First-principles data

In2CaTeS3 (C2, no. 5) was studied in DFT (r2SCAN) (remark: doubtful: the cell and its end members may not have kept one structure), where its E_mix (ref. CaIn2Te4 and CaIn2S4, both I422) equals 26.05 meV atom⁻¹.